Computed values

crystal & symmetry & case & method & remark & result \\
\hline
monoclinic hafnia & - & hafnium-site iridium (Ir_Hf), total magnetic moment 0 μB for q = -1 and 1 μB for q = -2 & DD-r2SCAN & a lower electronic state was found; one charge is never the lowest (negative U); one vibration describes it poorly; such barriers missed their lab check, and real ones can be far lower & classical capture barrier from the configuration-coordinate curves (electron capture at charge -1) 0.04 eV; Marcus capture barrier (electron capture at charge -1) 0.10 eV \\
IGZO & P2/m & vacancy-aluminum pair (Vac_O–Al_Zn), with an ordered cation distribution, O site with local environment 2 Ga + 2 Zn, mean neighbour distance 2.03 Å, net spin moment 1 μB when the charge is +2 and 0 μB when it is +1, in a metastable geometry when it is +2 & r2SCAN & one charge is never the lowest (negative U); the pair isn't bound at some charges; from an extrapolated curve; such barriers missed their lab check, and real ones can be far lower & classical capture barrier from the configuration-coordinate curves (electron capture at charge +2) 0.00 eV \\
beta-silicon nitride & - & nitrogen-site carbon (C_N), N site in a shell of 3 Si, mean radius 1.74 Å, charge states 0 and -1 with net moments of 1 μB and 0 μB respectively, the 0 state being metastable & HISS & from an extrapolated curve; such barriers missed their lab check, and real ones can be far lower & classical capture barrier from the configuration-coordinate curves (hole capture at charge -1) 0.94 eV \\
α-quartz silicon dioxide & P3221 & silicon-site magnesium (Mg_Si), total magnetic moment 0 μB for q = 0 and 1 μB for q = -1 & HSE06 & it has rearranged away from the named sites; a lower electronic state was found; one vibration describes it poorly; such barriers missed their lab check, and real ones can be far lower & classical capture barrier from the configuration-coordinate curves (electron capture at charge 0) 0.00 eV; classical capture barrier from the configuration-coordinate curves (hole capture at charge -1) 0.00 eV \\
alpha-gallium(III) nitride & - & native nitrogen interstitial (N_i), total magnetic moment 1 μB for q = 0 and 0 μB for q = -1 & HSE06 & such barriers missed their lab check, and real ones can be far lower & classical capture barrier from the configuration-coordinate curves (electron capture at charge 0) 0.00 eV; Marcus capture barrier (electron capture at charge 0) 0.00 eV; classical capture barrier from the configuration-coordinate curves (hole capture at charge -1) 1.42 eV; Marcus capture barrier (hole capture at charge -1) 1.22 eV \\
4H-SiC & P63mc & Nb on Si's site, on the quasi-cubic site of Si, net spin 1 μB at charge 0 and 2 μB at charge -1 & r2SCAN & such barriers missed their lab check, and real ones can be far lower & classical capture barrier from the configuration-coordinate curves (electron capture at charge 0) 0.01 eV; Marcus capture barrier (electron capture at charge 0) 0.01 eV \\
β-gallium(III) oxide & - & interstitial nitrogen atom (N_i), net magnetization 1 μB (q = +2), 2 μB (q = +1), metastable geometry for q = +2 & r2SCAN & from an extrapolated curve; such barriers missed their lab check, and real ones can be far lower & classical capture barrier from the configuration-coordinate curves (electron capture at charge +2) 0.22 eV; Marcus capture barrier (electron capture at charge +2) 0.20 eV \\
diamond cubic Si & Fd-3m & Ni on Si's site, net spin 1 μB at charge -1 and 2 μB at charge -2 & HSE06 & the spin is unsure; the carrier changes its orbital on the way; such barriers missed their lab check, and real ones can be far lower & classical capture barrier from the configuration-coordinate curves (electron capture at charge -1) 0.00 eV; Marcus capture barrier (electron capture at charge -1) 0.00 eV; Marcus capture barrier (hole capture at charge -2) 1.53 eV \\